Computed values

PBEsol run on L12 Ni₃Ti (remark: without LO-TO splitting) finished: highest optical phonon frequency at Γ = 280 cm⁻¹
r2SCAN+D3(BJ) run on ordered Sb₂Se₂Te₀.₅S₀.₅ in P2/m, #10, (001) in-plane biaxial strain of -0.5% finished: maximum first-shell Te–neighbour separation r_max = 3.096 angstrom, strain perpendicular to the (001) plane = 0.506 %
AM05 run on Ti4RhPd in P4/mmm, -1% biaxial strain in the (001) plane finished: calculated energy gap = 0.0 eV
MACE-MPA-0 (machine-learned potential) run on GeSe₆Sn₄ in C2/m, #12 finished: K_0 = 35 GPa
optPBE-vdW run on Al₄HgIn₃Zn₄ in I4mm, #107 finished: mixing enthalpy with respect to P4/nmm ZnInAl and P4/nmm ZnHgAl = 0.832 meV/atom
HSE06 run on Cr₂InS₃Sc₆ in C2/m, #12 (remark: not the ground state) finished: E_form = -1.0 eV per atom
PBEsol run on La₂SbSe in R3̄m, #166 finished: resistivity ρ at 300 K = 27 μΩ cm
DD-RSH-CAM run on AlB₂P₃ in P3m1, #156 finished: calculated minimum direct band gap = 2.332 eV
HSE06 run on Mg₃SSeTe in Cm, #8 finished: calculated energy gap = 2.9 eV
PBEsol run on NiBi2 in C2/m finished: volume = 23 Å³ per atom
r2SCAN+rVV10 run on As₂HfLa in R3̄m, #166 finished: ab-plane ρ × λ = 16.82 10⁻¹⁶ Ω m², (ρλ)_c = 18.00 10⁻¹⁶ Ω m²
LDA run on BaBrLuO₆ in P312, #149, 3 GPa finished: volume = 15 Å³ per atom